DFT (r2SCAN) gives N substituting for O (N_O) in ordered Hf0.5Zr0.5O2 (space group Pc, monoclinic) (at an O site coordinated by 2 Hf and 1 Zr (mean distance 2.11 Å), magnetic moment 1 μB in charge state 0 and 0 μB in charge state -1, metastable configuration in charge state -1) (remark: one charge is never the lowest (negative U)) a ΔQ (0/-1) of 2.69 amu^½ Å and a largest shift in atomic position between the relaxed 0 and -1 charge states of 0.12 angstrom.
r2SCAN+rVV10 gives a shorted capacitor of polar (Pca21) Hf0.5Zr0.5O2 (001) between Mo(110) electrodes (8 cation planes thick, ordered alloy, bcc Mo strained to fit the film, abrupt single-domain model, polarization counted from cubic fluorite, with Pt in place of the metal of the electrode's first plane at its top interface, polarized away from the top interface, planes counted from the interface that the polarization points away from) (remark: not checked against measurements; an electrode reconstructed) an out-of-plane polar cation–anion displacement in cation layer 2 of 0.24 angstrom, an out-of-plane polar cation–anion displacement in cation layer 3 of 0.26 angstrom, an out-of-plane polar cation–anion displacement in cation layer 4 of 0.26 angstrom, an out-of-plane polar cation–anion displacement in cation layer 5 of 0.26 angstrom, an out-of-plane polar cation–anion displacement in cation layer 6 of 0.26 angstrom and an out-of-plane polar cation–anion displacement in cation layer 7 of 0.25 angstrom.
PBEsol on r2SCAN+rVV10 geometries predicts that a short-circuited TiN(111)/Hf0.5Zr0.5O2(001)/TiN(111) capacitor with a polar Pca2_1 film and Ti-terminated electrodes (8 cation planes thick, ordered alloy, rock-salt TiN strained to fit the film, single domain, polarization counted from cubic fluorite, with Al in place of all the outermost cations and 1/2 O removed for each outermost cation at its top interface, polarized toward the top interface) (remark: not checked against measurements; an interface reacted; the reference film became distorted at an interface) has a top-interface n-type SBH change from its stoichiometric value of 0.16 eV.
ωB97X-D3(BJ) gives gaseous ScCl3(PMe3)⁺ (doublet, cation of: trichloro(trimethylphosphine)scandium) a distance from central Sc to ligand Cl of 2.270 angstrom, a Sc–P distance of 3.023 angstrom, a θ(Cl–Sc–Cl) of 113 deg and an angle Cl-Sc-P of 75 deg.
ωB97X-D3(BJ) gives an intermediate of the gas-phase protolysis RuCp2 + PH3 → Ru(PH2)Cp + CpH (singlet, whose only reacting bonds are the old Ru-C and the new Ru-P, off the path) a H–C separation for the bond created by the reaction of 2.45 angstrom and a MBO(H–C) for the bond formed during the reaction of 0.00.
r2SCAN+rVV10 predicts that the band of the rock of CH3 bonded to N (mixed with the antisymmetric N-C stretch of CH3 bonded to N; torsion of OH bonded to Si; the 2nd highest in wavenumber of 3 such; 9 modes per cell) at the reacting site after the step Hf-O-H* + Hf(NMe2)4 → Hf-O-Hf(NMe2)3* + HNMe2 (earlier: HfCl4 binds at O-H and loses Cl as HCl, then H2O replaces the grafted group's Cl with OH, releasing HCl (three times)) on α-cristobalite SiO2(101) slab bearing 4.9 single silanols (≡Si-OH) per square nanometer of surface (slab model with a cell area of 1.6 nm²) (remark: such values missed their lab check in r2SCAN+rVV10; the product may have lower forms) has an intensity-weighted band center in the harmonic approximation of 1136 1/cm and a ν̃_harm with H replaced by ²H of 936 1/cm.
r2SCAN with HSE06 band edges predicts that interstitial Pt in cubic La2O3 (space group Ia-3) (remark: a lower state may be missing; the guest may have taken a host atom's site; a further charge may be stable) has a minimum stable charge q_min of -2 e.
DFT (r2SCAN) predicts that substitutional F at the O site in a-InGaZnO with In:Ga:Zn = 5:1:3 (O site with Zn–O = 2.10 Å and In–O = 2.10, 2.12, 2.33 Å before defect formation) (remark: a learned potential made the glass; not checked against measurements; one site in one model) has a Fermi level, counted upwards from the conduction band minimum, at which the ion takes two electrons and parts into a neutral O vacancy and a distant ion (charge +1) of 0.99 eV.
rev-vdW-DF2 predicts that the reaction Ru(MeCp)2* → Ru(cyclo[C(CH2)CHCHCHCH])(MeCp)* + H* on Ru(0001) precovered with 1.3 (MeCp) per nm² (1.59 nm² cell) has a d(C–H) at the transition state for the bond being cleaved of 1.45 angstrom, a magnitude of the imaginary frequency at the transition state in the rigid-slab approximation of 926 1/cm, a Q_ads^TS (Bader, net) of -0.16 e and a ZPE correction to the forward barrier of -0.14 eV.
r2SCAN with half a core hole predicts that an O atom (neighbours Zn at 1.96 Å (which has 4 O), Zn at 2.09 Å (4 O), In at 2.19 Å (6 O), In at 2.21 Å (6 O)) in In-Zn-O in the amorphous phase (In:Zn at. ratio 1:2) (pristine, quenched model 3, 1 eV broadening, energies calibrated against the measured ZnO peak) (remark: not checked against measurements; a learned potential made the glass) has an O K-edge absorption cross section at the 1st of 2 peaks of 1.35 Mb and an O K-edge XAS peak cross-section (peak 2 of 2) of 0.83 Mb.
DFT (r2SCAN) predicts that a Ga atom (bonded to 5 O; to 4 O without the defect; 2.92 Å from the defect) at an O vacancy (charge +2; the missing O was bonded to 3 Ga; nearest metals Ga at 2.4 Å, Ga at 2.7 Å, Ga at 2.9 Å, Ga at 3.3 Å and Ga at 3.5 Å) in In-Ga-Zn oxide (amorphous, 1:4:1 metal atomic ratio) (remark: not checked against measurements; a learned potential made the glass; without the cell's charged background, about 0.2 eV higher per unit of positive charge; with the core hole its sign may differ) has an initial-state ΔBE(Ga 1s) vs. the Ga mean in the defect-free film of 0.12 eV and a Ga 1s BE shift (initial state only, same atom, defective minus pristine) of 0.06 eV.
r2SCAN+rVV10 gives monoclinic P21/c HfO2 with 3.12% Sr substitution on the cation sublattice and, on the O sublattice, 1.56% charge-compensating plus 3.12% uncompensated vacancies (σ = 0, single SQS configuration, Hf31SrO61) a mean Bader net atomic charge on strontium of 1.52 e, a mean Bader net atomic charge on hafnium of 2.64 e and a mean Bader net atomic charge on oxygen of -1.36 e.